ScGe4Te2 (R-3m), (0001) face | r²SCAN | surface energy per unit area: 0.4 J/m²
Hf2Bi2N (R-3m), (0001) face | vdW-DF-cx | surface energy per unit area: 0.2 J/m²
TlAsS3 (Immm), (211) surface | r2SCAN+rVV10 | surface energy per unit area: 0.2 J/m²
La3Ni2RhZn3 (P-62m), (11-20) face, no spin | r²SCAN | surface energy per unit area: 1.1 J/m²
Ni5Pt3 (P4/mmm), (110) face | r²SCAN | surface energy per unit area: 2.2 J/m²
PbYO (P4/nmm), (102) face | r²SCAN | surface energy per unit area: 0.7 J/m²
Ca2VSbO6 (Cmc21), (140) face | r²SCAN | surface energy per unit area: 0.5 J/m²
TiO (Pm-3m), (110) face | r²SCAN | surface energy per unit area: 1.6 J/m²
YRh3 (R-3m), (02-21) face | r²SCAN | surface energy per unit area: 2.0 J/m²
PbSnP4N8 (Pc), (012) face | r2SCAN+rVV10 (remark: perhaps lowered by a distortion) | surface energy per unit area: 1.4 J/m²
Ni4As3P2 (P-6m2), (20-21) face, no spin | r²SCAN | surface energy per unit area: 0.9 J/m²
Ba31CaTi7SiN32 (P1), (010) face | r²SCAN (remark: may be polar) | surface energy per unit area: 0.7 J/m²